DFT results

Ta3WS7Se (Cm), neutral native S interstitial (S_i), supercell size: 36 atoms, reference: pure elements by r²SCAN+rVV10 -> ΔE_f 1.6 eV